Simulation summary

When Co in the Σ5 (001) twist grain boundary of FCC Rh (solute coverage of one atom per 0.72 nm²) is calculated with r²SCAN (remark: only its sign was checked against measurements), the Rice-Wang change in the work of separation per solute atom (negative if embrittling) (solute at its most stable site on either fracture surface) is -0.04 eV and the change in the work of separation per area (solute at its most stable site on either fracture surface) is -0.01 J/m². When a 3-layer stack of H-MoTe2 in AbA BcB CaC stacking (site order bottom to top, uppercase = anion, E_ext = D/ε0 along +z (up), fixed ions) is calculated with rev-vdW-DF2 (remark: not checked against measurements), the out-of-plane electronic polarizability per area over ε0 (slope of the potential step against the field) is 19.19 Å. When wurtzite ZnO with Ca on 4.17% of the cation sites (stress-free, one quasi-random Zn46Ca2O48 cell) is calculated with GGA-PBEsol (remark: not checked against measurements), the electromechanical coupling kt² is 8.0 %. When Mo on the Si site (Mo_Si) in 3C-silicon carbide in #216 (most stable geometry for each charge state) is calculated with HSE (remark: not checked against measurements), the relaxation volume (charge 0) is 7.5 Å³, the slope of the formation energy with tensile biaxial strain in the (001) plane (charge 0) is -143 meV/% and the slope of the formation energy with tensile strain under uniaxial stress along [110] (charge 0) is -76 meV/%. We ran PBEsol ΔSCF on r2SCAN+rVV10 geometries on α-cristobalite SiO2(101) at a surface chlorine coverage of 4.9 nm⁻² (remark: its lab check passed, but had no case like this) and found that its core-level Si 2p3/2 binding energy (interior line, about 5 Å deep, from the vacuum level, calibrated to one measured line) is 108.77 eV and its core-level O 1s binding energy (interior line, about 5 Å deep, from the vacuum level, calibrated to one measured line) is 538.41 eV. When an O atom (bonded to 1 In and 2 Ga; 3.92 Å from the defect) at interstitial H (charge +1; as a hydroxyl; nearest metals Ga at 2.5 Å, In at 2.7 Å, Zn at 2.7 Å, In at 2.9 Å and Ga at 2.9 Å) in amorphous oxide with a metal composition of In:Ga:Zn = 1:2:1 is calculated with r²SCAN (remark: not checked against measurements; a learned potential made the glass; without the cell's charged background, about 0.2 eV higher per unit of positive charge; with the core hole its sign may differ), the initial-state O 1s binding-energy shift (relative to its element's mean in the defect-free film) is 0.14 eV and the initial-state O 1s binding-energy shift (relative to the same atom without the defect) is -0.07 eV. When the Cu interstitial (Cu_i) in tetragonal PTO is calculated with DD-RSH-CAM (remark: a lower state may be missing; a further charge may be stable; this method missed its lab check), the highest stable charge is 2 e and the lowest stable charge is 0.00 e. We ran RPBE//rev-vdW-DF2 on AlF3 adsorbed on Ir(111) (remark: the same calculation in rev-vdW-DF2 missed its lab check on binding energies) and found that its harmonic free energy of adsorption at 10 Pa (200 °C) is 0.76 eV, its harmonic free energy of adsorption at 10 Pa (300 °C) is 1.00 eV and its harmonic free energy of adsorption at 10 Pa (400 °C) is 1.25 eV.